Q: What does PBE+D3(BJ) give for PbSnAs2 (R3m)?
A: The density is 5.856 g/cm³, the average distance from each atom to its closest neighbor is 2.668 Å, the lattice parameter along the a axis is 4.176 Å, the unit-cell parameter c is 26.80 Å and the average distance from the Sn site to its 4 nearest neighbors is 2.665 Å.

Task: estimate the PET-OMAD-S (machine-learned potential) result for In6P2As3Sb (Cm).
Answer: K_0 54 GPa

Q: What does PBE give for GaAl2N3 (P3m1) (under biaxial strain of -0.5% in the (0001) plane)?
A: The V/N is 10.9 Å3/atom.

Task: estimate the PBEsol result for Si5Ge7 (Cm).
Answer: calculated E_g (direct) 0.147 eV

Q: What does PBEsol give for Nb3W3Co6Ni (Cm)?
A: The lattice parameter along the a axis is 8.214 Å, the b-axis lattice constant is 4.757 Å, the unit-cell parameter c is 8.952 Å, the density is 12.39 g/cm³, the average distance from each atom to its closest neighbor is 2.473 Å and the ∠(a, c) of the conventional cell is 107.8 °.

Task: estimate the PBEsol result for RbNbO3 (Amm2) (on the lattice of KNbO3).
Answer: average distance from each atom to its closest neighbor 2.084 Å and average distance from the Rb site to its 12 nearest neighbors 2.832 Å

Task: estimate the MACE-MPA-0 (machine-learned potential) result for PbSrZr2O6 (I-42m) (remark: without LO-TO splitting).
Answer: maximum zone-center phonon frequency (no LO-TO splitting) 758 cm⁻¹

Q: What does PBEsol give for Li4Pd3AuPb4 (C222)?
A: The density is 9.330 g/cm³, the average distance from each atom to its closest neighbor is 2.790 Å, the lattice parameter along the a axis is 9.129 Å, the b-axis lattice constant is 9.544 Å, the unit-cell parameter c is 5.609 Å and the average distance from the Li site to its 15 nearest neighbors is 3.270 Å.

Task: estimate the r2SCAN result for KLiNb2O6 (R3m) (R3m order with 70% unlike pairs).
Answer: effective mass of electrons 2.98 mₑ

Task: estimate the MACE-MPA-0 (machine-learned potential) result for ordered WGe0.2Si1.8 (Fmm2) (under biaxial strain of -1% in the (001) plane).
Answer: V/N 13.5 Å3/atom

Q: What does RPBE give for Ge11Sn (Cm) (remark: doubtful)?
A: The electronic DOS in a window of about ±0.4 eV centered on the Fermi energy is 0.064 states/eV per atom.

Task: estimate the PBEsol result for Hf2Zr3O10 (C2/m) (+4.5% shear strain between [001] and [010]).
Answer: calculated E_g (direct) 3.599 eV